DFT results

When hexagonal CaRhP in P-6m2 is calculated with RPA@r²SCAN, the heat of formation is -0.92 eV/atom.
We ran MS2 on trigonal BeZn2Se2Te in P3m1 and found that its heat of formation is -0.61 eV/atom.
When hexagonal Ta3C2As in P6_3/mmc is calculated with PET-OMat-S (machine-learned potential), the heat of formation is -0.57 eV/atom.
When rhombohedral LiSnAs in R-3m is calculated with DFT-r2SCAN, the heat of formation is -0.43 eV/atom.
When monoclinic Na2YBiSe4 in P2/m is calculated with SOGGA11, the heat of formation is -1.18 eV/atom.
We ran vdW-DF2 on tetragonal EuCuGe3 in I4mm and found that its heat of formation is -0.25 eV/atom.
When hexagonal ZrAuGa in P6_3/mmc is calculated with DFT-HSE06 (remark: doubtful: it includes the strain energy of another functional's geometry), the heat of formation is -0.63 eV/atom.
When Al2B4As3P3 in Cm is calculated with DFT-r2SCAN, the heat of formation is -0.18 eV/atom.